Mg2Sc2Au3Zn in P-4m2, Ag substituting for Mg, 1 in 8 / DFT-r2SCAN / a: 4.682 angstrom / cell length c: 6.608 angstrom / average bond length at the dopant site (8 nearest neighbors): 2.911 angstrom / change in average atomic volume: -0.270 %
VSe5, Mo replacing vanadium in a sheet, 1 in 6 / DFT-PBEsol / spin polarization ratio near the Fermi energy: 34.88 % / total magnetic moment per cell: 3.759 Bohr magnetons / maximum site-projected spin moment: 0.979 Bohr magnetons